DFT results

Crystal	Symmetry	Functional	Calculated E_gap [eV]
AgScP2S6	No. 163	DD-r2SCANH with spin-orbit coupling	3.27